Calculations on the complex formed by a substitutional carbon impurity at the boron site and a substitutional beryllium impurity at the boron site (C_B–Be_B) in h-boron nitride (at the measured lattice, charge -1, spin 1/2, about Cs symmetry, nucleus: B with 3 N at 1.44 to 1.45 Å, 2.47 Å from the atom with the most spin) with PBEsol on HSE06 geometries yield an isotropic ¹¹B hyperfine coupling constant of 2.34 MHz, an axial part b of the boron-11 hyperfine tensor (where A∥ = a + 2b) of 2.77 MHz, a nuclear quadrupole coupling constant of ¹¹B of 3.13 MHz and a spin-up minus spin-down electron count in the atom's Voronoi cell of 0.042 electrons.